DFT results

compound  symmetry  case  theory  remark  isotropic ²⁷Al HFCC [MHz]  ²⁷Al dipolar hyperfine coupling b (A$_∥$ = a$_{iso}$ + 2b) [MHz]
wurtzite AlN  P63mc  Ru on Al's site, charge +2, spin 1/2, about Cs symmetry, nucleus: Al with 4 N at 1.86 to 1.96 Å, 3.05 Å from the atom with the most spin, mean of 2 alike  r²SCAN on HSE06 geometries  the isotropic part lacks core polarization  4.58  1.09